First-principles data

Crystal & System & Functional & Remark & Harmonic O-H stretch wavenumber [cm-1] & O-H bond length [Å] & Bader charge of H [e] \\
\hline
amorphous indium gallium zinc oxide (In:Ga:Zn = 10:1:1 in atomic ratio) with interstitial hydrogen & charge -1, H bonded to an O whose In neighbours lie at 2.19, 2.19, 2.40 Å, next O at 2.0 Å from the H & DFT-r2SCAN & a learned potential made the glass; this method's wavenumbers just missed their lab check & 3609 & 0.971 & 0.59 \\
hydrogen interstitial in melt-quenched amorphous InGaZnO$_4$ (270 K/ps) & charge +1, hydroxyl O bonded to Ga at 2.07 Å and In at 2.19 and 2.26 Å, next O at 1.53 Å from H & DFT-r2SCAN & a learned potential made the glass; this method's wavenumbers just missed their lab check & 2630 & 1.021 & 0.63 \\
interstitial H in amorphous In-Ga oxide (In:Ga = 1:5) & charge +1, as a hydroxyl whose O is bonded to Ga at 1.89 Å, Ga at 1.89 Å, with the next O 1.59 Å from H & DFT-r2SCAN & a learned potential made the glass; this method's wavenumbers just missed their lab check & 2726 & 1.017 & 0.65 \\
hydrogen interstitial in a-In$_2$O$_3$ & charge state +1, H forms a hydroxyl on an O with two In neighbours (2.14, 2.25 Å), nearest other O 1.84 Å from H & DFT-r2SCAN & a learned potential made the glass; this method's wavenumbers just missed their lab check & 3260 & 0.989 & 0.61 \\
H at an interstitial site in amorphous In-Zn oxide (In:Zn = 1:3 at. ratio) & charge +1, hydroxyl O bonded to Zn at 2.09 Å and In at 2.19 and 2.34 Å, next O at 1.91 Å from H & DFT-r2SCAN & a learned potential made the glass; this method's wavenumbers just missed their lab check & 3336 & 0.986 & 0.60 \\
amorphous indium gallium zinc oxide (In:Ga:Zn = 3:2:1 in atomic ratio) with interstitial hydrogen & defect charge -1, OH group bound through O to Ga, Zn and In at 1.90, 1.95 and 2.65 Å, respectively, next-nearest O at 1.54 Å from H & DFT-r2SCAN & a learned potential made the glass; this method's wavenumbers just missed their lab check & 2919 & 1.002 & 0.62 \\
amorphous indium gallium zinc oxide (In:Ga:Zn = 1:1:4 in atomic ratio) with interstitial hydrogen & charge -1, H bonded to an O whose Zn neighbours lie at 1.98, 2.01, 2.15 Å, next O at 1.6 Å from the H & DFT-r2SCAN & a learned potential made the glass; this method's wavenumbers just missed their lab check & 2977 & 1.002 & 0.63 \\
amorphous indium gallium zinc oxide (In:Ga:Zn = 3:1:1 in atomic ratio) with interstitial hydrogen & q = +1, H attached to an O that binds Ga at 1.93 Å, Ga at 2.11 Å and In at 2.62 Å, with the second-nearest O 1.91 Å from H & DFT-r2SCAN & a learned potential made the glass; this method's wavenumbers just missed their lab check & 3422 & 0.982 & 0.61 \\
amorphous indium gallium zinc oxide (In:Ga:Zn = 2:1:2 in atomic ratio) with interstitial hydrogen & charge state +1, H forms a hydroxyl on an O with two In neighbours (2.16, 2.31 Å), nearest other O 2.67 Å from H & DFT-r2SCAN & a learned potential made the glass; this method's wavenumbers just missed their lab check & 3703 & 0.969 & 0.56 \\
interstitial H in amorphous In-Ga oxide (In:Ga = 1:1) & charge -1, as a hydroxyl whose O is bonded to Ga at 2.06 Å, In at 2.24 Å, In at 2.30 Å, with the next O 2.13 Å from H & DFT-r2SCAN & a learned potential made the glass; this method's wavenumbers just missed their lab check & 3522 & 0.977 & 0.60 \\
H at an interstitial site in amorphous In-Ga oxide (In:Ga = 3:1 at. ratio) & charge state -1, H forms a hydroxyl on an O with two In neighbours (2.10, 2.21 Å), nearest other O 1.77 Å from H & DFT-r2SCAN & a learned potential made the glass; this method's wavenumbers just missed their lab check & 3341 & 0.983 & 0.61 \\
H at an interstitial site in amorphous Ga-Zn oxide (Ga:Zn = 1:2 at. ratio) & charge -1, hydroxyl O bonded to Ga at 1.86 Å and Zn at 2.17 and 2.28 Å, next O at 1.63 Å from H & DFT-r2SCAN & a learned potential made the glass; this method's wavenumbers just missed their lab check & 3136 & 0.993 & 0.62 \\
interstitial H in amorphous In-Zn oxide (In:Zn = 1:2) & charge +1, as a hydroxyl whose O is bonded to Zn at 1.96 Å, Zn at 2.02 Å, Zn at 2.03 Å, with the next O 2.25 Å from H & DFT-r2SCAN & a learned potential made the glass; this method's wavenumbers just missed their lab check & 3672 & 0.968 & 0.59 \\
amorphous indium gallium zinc oxide (In:Ga:Zn = 1:3:2 in atomic ratio) with interstitial hydrogen & charge -1, hydroxyl O bonded to Ga at 2.05 Å and Zn at 2.09 and 2.30 Å, next O at 2.21 Å from H & DFT-r2SCAN & a learned potential made the glass; this method's wavenumbers just missed their lab check & 3630 & 0.971 & 0.57 \\
interstitial H in amorphous In-Zn oxide (In:Zn = 2:1) & charge +1, as a hydroxyl whose O is bonded to Zn at 2.09 Å, In at 2.23 Å, In at 2.31 Å, with the next O 2.05 Å from H & DFT-r2SCAN & a learned potential made the glass; this method's wavenumbers just missed their lab check & 3440 & 0.982 & 0.60 \\
amorphous indium gallium zinc oxide (In:Ga:Zn = 1:4:1 in atomic ratio) with interstitial hydrogen & OH species in charge state -1, O–Ga bond length 1.86 Å, O–Zn bond length 1.99 Å, nonbonded H···O 1.87 Å to the next O & DFT-r2SCAN & a learned potential made the glass; this method's wavenumbers just missed their lab check & 3348 & 0.984 & 0.63 \\